1. bare Si(100) p(2×2) surface with tilted dimers, B atom (in B2H6; bonded to 4 H) of reacted B2H6 (rearranged), 0.85 nm⁻² coverage: PBEsol ΔSCF on r2SCAN+rVV10 geometries (remark: its lab check passed, but had no case like this; other products may be lower) B 1s core-electron binding energy (CEBE) from the adsorbate-free substrate's vacuum level on a scale anchored to one measured line 194.36 eV
2. amorphous InGaZnO4 with 6.9 OH per nm², B atom (in B2H5; bonded to 4 H and B) of reacted B2H6 (split into B2H5 (on O) and H (on Ga)), coverage 0.86 per nm²: PBEsol ΔSCF on r2SCAN+rVV10 geometries (remark: its lab check passed, but had no case like this; one small patch, and a learned potential made the glass; the surface is metastable, as it has a lower form; other products may be lower) B 1s core-electron binding energy (CEBE) from the adsorbate-free substrate's vacuum level on a scale anchored to one measured line 194.84 eV
3. α-cristobalite SiO2(101) with 4.9 single silanols per nm², B atom (in BCl2; bonded to 2 Cl, and to O of the surface) of the adsorbed product of the step O-H* + BCl3 → O-BCl2* + HCl, coverage 0.61 per nm²: PBEsol ΔSCF on r2SCAN+rVV10 geometries (remark: its lab check passed, but had no case like this; the product may have lower forms) B 1s core-electron binding energy (CEBE) from the adsorbate-free substrate's vacuum level on a scale anchored to one measured line 199.18 eV
4. Ir(111)-(2×2) with 0.25 ML of O in fcc sites, B atom (bonded to 3 F, and to O of the surface) of intact adsorbed BF3, 0.98 nm⁻² coverage: r2SCAN ΔSCF on r2SCAN+rVV10 geometries (remark: its lab check passed, but had no case like this; a bond of the surface opens) B 1s core-electron binding energy (CEBE) from EF on a scale anchored to one measured line 192.40 eV
5. bare Cu(111), B atom (bonded to 3 Cl, and to 3 Cu of the surface) of intact adsorbed BCl3, coverage 1.14 per nm²: RPBE ΔSCF on r2SCAN+rVV10 geometries (remark: its lab check passed, but had no case like this) B 1s core-electron binding energy (CEBE) from EF on a scale anchored to one measured line 191.74 eV